Simulation summary

Formula; Space group; Theory; Result
orthorhombic Ga3ZnZr4; Imm2; r²SCAN; "logarithmic mean energy of the phonons that couple 13.2 meV; London penetration depth without defects in r2SCAN 72 nm; coherence length without defects in r2SCAN 394 nm; product of λ and the phonons' mean square energy in r2SCAN 130 meV²"
orthorhombic ordered Mg0.5Zn0.5Al; Cmcm; r²SCAN; bulk modulus 71 GPa